Computed values

Calculations on the S–Ni complex (S_Si–Ni_i) in diamond cubic Si [Fd-3m] (charge +1, spin 1/2, about C1 symmetry, nucleus: Si with 4 Si at 2.35 to 2.37 Å, 4.79 Å from the atom with the most spin) with HSE yield an integrated spin magnetization in the atom's Voronoi volume of 0.022 electrons, a l = 0 projected spin population in the atom's PAW sphere of 0.004 electrons and a PAW-sphere p spin population of the atom of 0.007 electrons.

With HSE, we obtain for Hf on Si's site next to Mg on Si's site in alpha-quartz SiO2 [P3221] (charge -1, spin 1/2, about C1 symmetry, nucleus: Si with 4 O at 1.61 to 1.65 Å, 4.15 Å from the atom with the most spin) (remark: HSE06, which gave the structure, may spread the hole too far) an integrated spin magnetization in the atom's Voronoi volume of 0.000 electrons.

With PBEsol on HSE06 geometries, we obtain for the Al–Ti complex (Al_Hf–Ti_Hf) in ordered Hf0.5Zr0.5O2 [Pc] (polar orthorhombic phase, Hf and Zr in alternate (001) planes, charge -2, spin 1/2, about C1 symmetry, nucleus: Ti with 6 O at 1.98 to 2.19 Å, part of the defect and with the most spin) an integrated spin magnetization in the atom's Voronoi volume of 0.797 electrons.

With DD-PBE0 on HSE06 geometries, we obtain for the Si–Ti complex (Si_Al–Ti_Al) in wurtzite AlN (charge -1, spin 3/2, about C1 symmetry, nucleus: Ti with 4 N at 2.07 to 2.24 Å, part of the defect and with the most spin) an integrated spin magnetization in the atom's Voronoi volume of 1.859 electrons.

With PBEsol on HSE06 geometries, we obtain for N on P's site next to a vacancy of In in zinc-blende InP [F-43m] (charge -2, spin 1/2, about Cs symmetry, nucleus: In with 4 P at 2.55 to 2.58 Å, 2.56 Å from the atom with the most spin, mean of 2 alike) an integrated spin magnetization in the atom's Voronoi volume of 0.007 electrons.

Calculations on the W–Zr complex (W_Hf–Zr_Hf) in baddeleyite-type HfO2 (charge +1, spin 1/2, about C1 symmetry, nucleus: Hf with 7 O at 2.04 to 2.23 Å, 3.42 Å from the atom with the most spin) with PBEsol on HSE06 geometries yield an integrated spin magnetization in the atom's Voronoi volume of 0.009 electrons.

With PBEsol on HSE06 geometries, we obtain for Si on Zr's site next to Si on Zr's site in monoclinic ZrO2 [P21/c] (charge -1, spin 1/2, about C1 symmetry, nucleus: Zr with 7 O at 2.08 to 2.46 Å, with the most spin) (remark: this charge is never the stable one) an integrated spin magnetization in the atom's Voronoi volume of 0.259 electrons.

Calculations on Mn on Ga's site next to interstitial Li in wurtzite GaN [P63mc] (charge 0, spin 5/2, about Cs symmetry, nucleus: Mn with 4 N at 1.99 to 2.15 Å and 1 Li at 2.31 Å, part of the defect and with the most spin) with r2SCAN on HSE06 geometries yield an integrated spin magnetization in the atom's Voronoi volume of 4.437 electrons.

Calculations on the N–Si complex (N_O–Si_Y) in C-type Y2O3 (charge -1, spin 1/2, on the Y site with 6 O at a mean 2.28 Å, about C1 symmetry, nucleus: Si with 3 O at 1.69 to 1.73 Å and 1 N at 1.74 Å, part of the defect, 3.77 Å from the atom with the most spin) with HSE (remark: this charge is never the stable one) yield an integrated spin magnetization in the atom's Voronoi volume of 0.005 electrons, a l = 0 projected spin population in the atom's PAW sphere of 0.002 electrons and a PAW-sphere p spin population of the atom of 0.002 electrons.

With DD-PBE0 on HSE06 geometries, we obtain for the Al–Si complex (Al_Si–Si_N) in beta-Si3N4 [P63/m] (charge +1, spin 1/2, on the N site with 3 Si at a mean 1.73 Å, about C1 symmetry, nucleus: Si with 1 N at 1.92 Å, 2 Si at 2.21 Å and 1 Al at 2.49 Å, part of the defect and with the most spin) (remark: this charge is never the stable one) an integrated spin magnetization in the atom's Voronoi volume of 0.479 electrons.

With r2SCAN on HSE06 geometries, we obtain for Y on the Ti site (Y_Ti) in rutile TiO2 (charge 0, spin 1/2, about C1 symmetry, nucleus: O with 3 Ti at 1.94 to 2.00 Å, 2.76 Å from the atom with the most spin) an integrated spin magnetization in the atom's Voronoi volume of 0.026 electrons.

With r2SCAN on HSE06 geometries, we obtain for the Mg–H complex (Mg_C–H_i) in diamond (C) (charge +1, spin 1, about C3v symmetry, nucleus: C with 1 H at 1.01 Å and 3 C at 1.51 Å, 2.94 Å from the atom with the most spin) an integrated spin magnetization in the atom's Voronoi volume of -0.002 electrons.

Calculations on Ni on Si's site in Si2N2O [Cmc21] (charge -2, spin 1, about C1 symmetry, nucleus: Si with 1 O at 1.65 Å and 3 N at 1.65 to 1.75 Å, 3.04 Å from the atom with the most spin) with DD-PBE0 on HSE06 geometries yield an integrated spin magnetization in the atom's Voronoi volume of 0.005 electrons.

Calculations on P on Si's site next to Ti on Hf's site in HfSiO4 [I41/amd] (charge -2, spin 1/2, about C1 symmetry, nucleus: O with 1 Si at 1.62 Å, 1 Ti at 2.05 Å and 1 Hf at 2.21 Å, 2.05 Å from the atom with the most spin) with r2SCAN on HSE06 geometries yield an integrated spin magnetization in the atom's Voronoi volume of 0.016 electrons.

With r2SCAN on HSE06 geometries, we obtain for the La–Zr complex (La_Al–Zr_Al) in alpha-Al2O3 [R-3c] (charge 0, spin 1/2, about C3 symmetry, nucleus: Zr with 6 O at 2.08 to 2.13 Å, part of the defect and with the most spin) an integrated spin magnetization in the atom's Voronoi volume of 0.589 electrons.

Calculations on Fe on Si's site in 3C-SiC [F-43m] (3C polytype, charge +1, spin 1/2, about D2d symmetry, nucleus: Fe with 4 C at 1.89 to 1.90 Å, part of the defect and with the most spin) with HSE (remark: the ground state is unsure; may be spin-contaminated) yield an integrated spin magnetization in the atom's Voronoi volume of 1.736 electrons, a l = 0 projected spin population in the atom's PAW sphere of 0.016 electrons, a PAW-sphere p spin population of the atom of -0.042 electrons and a d-projected spin magnetization within the atom's PAW sphere of 1.705 electrons.

Calculations on Sb on Sn's site next to Zn on Sn's site in rutile SnO2 [P42/mnm] (charge +1, spin 1, about C1 symmetry, nucleus: Sn with 6 O at 2.00 to 2.14 Å, 2.14 Å from the atom with the most spin) with HSE yield an integrated spin magnetization in the atom's Voronoi volume of -0.006 electrons, a l = 0 projected spin population in the atom's PAW sphere of -0.004 electrons, a PAW-sphere p spin population of the atom of -0.007 electrons, a d-projected spin magnetization within the atom's PAW sphere of -0.002 electrons and an atomic f spin population ρf (PAW sphere) of 0.001 electrons.

With HSE, we obtain for the Se–vacancy complex (Se_As–V_Ga) in ZB GaAs (charge -1, spin 1/2, about Cs symmetry, nucleus: As with 4 Ga at 2.45 to 2.47 Å, 4.15 Å from the atom with the most spin, mean of 2 alike) (remark: probably depends on the cell's size) an integrated spin magnetization in the atom's Voronoi volume of 0.024 electrons, a l = 0 projected spin population in the atom's PAW sphere of 0.001 electrons and a PAW-sphere p spin population of the atom of 0.015 electrons.

With DD-PBE0 on HSE06 geometries, we obtain for a vanadium interstitial in diamond-cubic Ge [Fd-3m] (at the measured lattice, charge +2, spin 3/2, about Td symmetry, nucleus: V with 10 Ge at 2.58 to 2.86 Å, part of the defect and with the most spin) an integrated spin magnetization in the atom's Voronoi volume of 2.449 electrons.

Calculations on Ir on Si's site in zinc-blende SiGe [F-43m] (an ordered alloy, charge 0, spin 1/2, about C3v symmetry, nucleus: Si with 4 Ge at 2.39 to 2.40 Å, 4.03 Å from the atom with the most spin, mean of 3 alike) with HSE yield an integrated spin magnetization in the atom's Voronoi volume of 0.046 electrons, a l = 0 projected spin population in the atom's PAW sphere of 0.005 electrons, a PAW-sphere p spin population of the atom of 0.016 electrons and a d-projected spin magnetization within the atom's PAW sphere of 0.001 electrons.

With DD-PBE0 on HSE06 geometries, we obtain for La on Zr's site next to La on Zr's site in ZrSiO4 [I41/amd] (charge -1, spin 1/2, about Cs symmetry, nucleus: Si with 4 O at 1.60 to 1.62 Å, 1.62 Å from the atom with the most spin) an integrated spin magnetization in the atom's Voronoi volume of -0.015 electrons.

Calculations on a Ga-on-P antisite defect (Ga_P) in 3C-GaP (charge +1, spin 3/2, about Td symmetry, nucleus: Ga with 4 P at 2.35 to 2.37 Å, 5.97 Å from the atom with the most spin, mean of 12 alike) with PBEsol on HSE06 geometries (remark: the ground state is unsure) yield an integrated spin magnetization in the atom's Voronoi volume of 0.018 electrons.

Calculations on Pd on the Ti site (Pd_Ti) in antiferrodistortive TiSrO3 (charge -1, spin 1/2, about C1 symmetry, nucleus: Ti with 6 O at 1.80 to 2.06 Å, 3.91 Å from the atom with the most spin) with PBEsol on HSE06 geometries (remark: some of the distortion may be the host's own) yield an integrated spin magnetization in the atom's Voronoi volume of 0.040 electrons.

Calculations on Mo on the Ge site (Mo_Ge) in rutile GeO2 (charge +1, spin 1/2, about D2h symmetry, nucleus: Mo with 6 O at 1.92 to 1.94 Å, part of the defect and with the most spin) with r2SCAN on HSE06 geometries yield an integrated spin magnetization in the atom's Voronoi volume of 0.810 electrons.